First-principles data

When the molybdenum interstitial in wurtzite gallium nitride (charge +1, spin 1/2, about C3v symmetry, nucleus: Ga with 4 N at 1.92 to 1.95 Å, 4.13 Å from the atom with the most spin, mean of 3 alike) is calculated with r2SCAN on HSE06 geometries, the C_Q(⁶⁹Ga) is 4.77 MHz and the local spin population from Voronoi analysis is 0.001 electrons.